Simulation summary

orthorhombic CdHgSTe (Pmm2, #25) by HSE06 => lowest Γ-point phonon frequency excluding acoustic modes (imaginary reported as negative) 24.62 cm⁻¹
orthorhombic Au3NbSe2Te2 (Cmm2, #35) by HSE06 => lowest Γ-point phonon frequency excluding acoustic modes (imaginary reported as negative) 34.92 cm⁻¹
tetragonal HfZrSn (P4/nmm, #129) by MACE-MPA-0 (machine-learned potential) => lowest Γ-point phonon frequency excluding acoustic modes (imaginary reported as negative) 62.21 cm⁻¹
orthorhombic InGa2Sb3 (C222, #21) by r2SCAN => lowest Γ-point phonon frequency excluding acoustic modes (imaginary reported as negative) 46.45 cm⁻¹, average lattice thermal conductivity at 300 K 13.48 W/m·K, directionally averaged lattice thermal conductivity at 300 K without isotope scattering 13.60 W/m·K
Na2TiCl6 (P-3m1) by PET-OMat-S (machine-learned potential) (remark: doubtful: it relaxed to a cell whose proportions differ from the given one's by over 8%) => lowest Γ-point phonon frequency excluding acoustic modes (imaginary reported as negative) -66.18 cm⁻¹
tetragonal HfTi2Pt4P4 (I-42m, #121) by PET-MAD-S 1.6 (machine-learned potential) => lowest Γ-point phonon frequency excluding acoustic modes (imaginary reported as negative) 54.28 cm⁻¹
orthorhombic V5Pd (Cmmm, #65) by HSE06 => lowest Γ-point phonon frequency excluding acoustic modes (imaginary reported as negative) 151.5 cm⁻¹
rhombohedral La2Ru3Pt (R-3m, #166) by r2SCAN => lowest Γ-point phonon frequency excluding acoustic modes (imaginary reported as negative) 76.05 cm⁻¹